Calculations on HfTiN2 (C2/m) with LAK (remark: doubtful: it includes the strain energy of another functional's geometry) yield an E_f of -1.81 eV/atom.
Calculations on Ba3Si2 (barium silicide) (P4_32_12, no. 96) with PBE+D3(BJ) yield a harmonic mean of the directional hole effective masses of 0.978 m₀, a G_VRH of 17.44 GPa, a VRH Young's modulus of 44.67 GPa, an elastic constant C11 of 53.27 GPa and an elastic constant C12 of 20.13 GPa.
Calculations on dhcp Al (started as P63/mmc) with DFT (r2SCAN) yield a theoretical electronic band gap of 0.00 eV. Experiment gives Al (phase not stated) a band gap of 0 eV (a metal, no gap).
Calculations on SrSnBi2 (I4/mmm) with DFT-PBE yield a volume of 32.0 Å3/atom.
With DFT-PBE, we obtain for Co5 Ge2 Pd3 Si2 (Pmm2, no. 25) (at 4.5 GPa) a volume of 12.3 Å3/atom.
Calculations on the Au-Ag-Sn compound Au3Ag2Sn (C2/m, no. 12) (+1.2% biaxial strain in the (001) plane) with DFT (LDA) (remark: doubtful) yield a strain energy per atom of 4.246 meV per atom.
With DFT (r2SCAN), we obtain for CoNiAl2 (P21) (at 9 GPa) a D(E) averaged from about 0.2 eV below to about 0.2 eV above EF of 0.702 states/eV per atom.
Calculations on O4 Si1 Ti1 (I-4, no. 82) with DFT-PBEsol yield a bulk modulus K of 102 GPa.
With DFT-PBE, we obtain for SrMgSe2 (R-3m) (+0.75% biaxial strain in the (0001) plane) a theoretical electronic band gap of 2.09 eV.
With PBEsol+SOC, we obtain for As1 Ru2 S1 (Pmm2, no. 25) a D(E) averaged from about 0.2 eV below to about 0.2 eV above EF of 0.513 states/eV per atom and an avg. Fermi velocity vF of 3.571 10⁵ m/s.
Calculations on rock-salt LiBr (Fm-3m) (at 10 GPa) with DFT-PBEsol yield a unit cell dimension a of 5.036 angstrom, a theoretical density of 4.516 g/cm^3, a ⟨dNN⟩ of 2.518 angstrom, a minimum first-shell coordination distance d_min of Li of 2.518 angstrom, a d_max from Li to its first coordination shell of 2.518 angstrom and a volumetric strain of -19.33 %. Measurements on LiBr (Fm-3m) at ambient pressure find a density of 3.464 g/cm³ (298 K, given as specific gravity). Measurements on LiBr (NaCl structure, Fm-3m) at ambient pressure find a = 5.49 Å (x-ray diffraction).
Calculations on ordered Hf0.5Ti0.5Si (Pmmm, no. 47) with DFT (r2SCAN) yield a volume of 15.9 Å3/atom.
With revPBE, we obtain for IrNi7Si4 (iridium nickel silicide) (P-3m1, no. 164) a D(E) averaged from about 0.4 eV below to about 0.4 eV above EF of 0.542 states/eV per atom.
Calculations on W2MoSi6 (tungsten molybdenum silicide) (C222, no. 21) (+1% biaxial strain in the (001) plane) with CHGNet 0.3.0 (machine-learned potential) (remark: without LO-TO splitting) yield a highest phonon wavenumber at q = 0 (without LO–TO splitting) of 307 cm-1.
Calculations on Ge2 Pb1 Se3 (P-3m1, no. 164) with DFT-PBE yield an elastic constant C44 of 51.85 GPa, a ν_VRH of 0.212, a longitudinal sound speed in the polycrystalline material of 3.940 km/s, a transverse wave speed cT in a polycrystalline solid of 2.383 km/s and a θD from the mean sound velocity of 268.1 K.
With MACE-MPA-0 (machine-learned potential), we obtain for PtPdNi2Ge4 (platinum palladium nickel germanide) (Pm, no. 6) a bulk modulus K of 124 GPa.